Formula	Symmetry	Theory	Result
Hg2SiF6	R3m, No. 160	r2SCAN	density 5.25 g/cc; energy relative to competing phases 63 meV atom⁻¹; cohesive energy per atom 3.66 eV atom⁻¹
KCaBO3	C2/m, No. 12	r2SCAN	density 2.85 g/cc; energy relative to competing phases -12 meV atom⁻¹; cohesive energy per atom 5.71 eV atom⁻¹
SrNi2Be3Al6	P6/mmm	PBE	density 3.53 g/cc; energy relative to competing phases 53 meV atom⁻¹; cohesive energy per atom 3.88 eV atom⁻¹; density of states at the Fermi level 0.27 per eV per atom
BaRuIrAs2	I-4m2	r2SCAN+rVV10	density 9.07 g/cc; energy relative to competing phases -32 meV atom⁻¹; cohesive energy per atom 5.34 eV atom⁻¹; density of states at the Fermi level 0.43 per eV per atom